Computed values

1. step NH3* + O* → NH2* + OH* on Rh(111) with a preadsorbed O coverage of 9.9 nm⁻², in-plane cell area 1.01 nm²: r2SCAN+rVV10//rev-vdW-DF2 (remark: the same calculation in rev-vdW-DF2 missed its lab check on clean surfaces' barriers; the layer rearranges into a higher form than its reference, and a lower one may exist; the search may have missed a lower arrangement of the layer; the slab's lower magnetic state isn't used) activation barrier from the separately adsorbed reactants 1.34 eV, reverse activation barrier from the separately adsorbed products 0.80 eV, energy of the transition state less that on the clean surface, both relative to the gas 1.51 eV
2. the gas-phase protolysis Ir(C2H4)2Cp + N2H4 → Ir(NH2NH)(C2H4)2 + CpH: ωB97X-D3(BJ) Ir-C distance (reacting bond in the first reactant) 2.19 Å, Ir-C Mayer bond order (reacting bond in the first reactant) 1.98, Hirshfeld charge on the Ir in the first reactant 0.20 e, H-N distance (reacting bond in the second reactant) 1.02 Å, H-N Mayer bond order (reacting bond in the second reactant) 0.99